Computed values

r²SCAN gives Sr2RuZnN (P4/mmm) a shortest Ru–N distance of 1.90 angstrom, a shortest Sr–N distance of 2.69 angstrom and a shortest Sr–Zn distance of 3.29 angstrom.
r²SCAN predicts that intermetallic Sr$_{2}$PdPt$_{4}$In$_{3}$ (P$\bar{4}$m2) has a shortest Pt–In distance of 2.65 angstrom, a shortest Pd–Pt distance of 2.77 angstrom and a shortest Sr–Pt distance of 3.18 angstrom.
r2SCAN+rVV10 predicts that Cs$_{2}$RbUSe$_{4}$ (cesium rubidium uranium selenide) (P2/m) has a shortest U–Se distance of 2.66 angstrom, a shortest Rb–Se distance of 3.32 angstrom and a shortest Cs–Se distance of 3.46 angstrom.
r²SCAN gives CaC2-type lutetium dicarbide a nearest-neighbour spacing d(C–C) of 1.30 angstrom and a shortest Lu–C distance of 2.36 angstrom.